DFT results

Crystal	Space group	Case	Method	Remark	Result
Hf₂Ir₂Co₂InGa	I-4	-	r2SCAN meta-GGA	doubtful: it includes the strain energy of another functional's geometry	ΔE relative to the P-4m2 ordered structure (100% unlike pairs) 96.03 meV/atom
Sr₄MgS₅	I4/mmm	-	PET-OMat-S (machine-learned potential)	-	softest optical mode frequency at q = 0 (negative if unstable) -142.9 cm^-1
TiNbO4	I-4m2	-	SCAN	-	density of electronic states g(E) within roughly 0.2 eV on either side of the Fermi level 0.426 states/eV per atom; spin polarization near the Fermi level 77.65 %; maximum spin magnetic moment on a single atom 0.497 μB
AgSnTlS₃	Cmcm	(001) biaxial strain, ε = +0.8%	HSE06 hybrid DFT	doubtful	extinction coefficient at 589 nm 0.452